Simulation summary

When diethyl sulfide adsorbed on methylated amorphous SiO$_2$ with 2.8 × 10¹⁴ Si-CH$_3$/cm² and 1.4 × 10¹⁴ OH/cm² (SiOCH model) (A = 1.45 nm² per cell) is calculated with transition-state theory on r²SCAN+rVV10 (remark: not checked against measurements; one patch of a glass that a learned potential made; the slab may have a lower form), the activation energy for molecular desorption from the Arrhenius equation at 250 °C is 0.62 eV, the log10 of the pre-exponential factor for molecular desorption in s⁻¹ at 250 °C is 16.5, the log10 of the rate coefficient for molecular desorption in s⁻¹ at 150 °C is 9.1, the log10 of the rate coefficient for molecular desorption in s⁻¹ at 250 °C is 10.5, the log10 of the rate coefficient for molecular desorption in s⁻¹ at 350 °C is 11.5 and the log10 of the rate coefficient for molecular desorption in s⁻¹ at 450 °C is 12.1.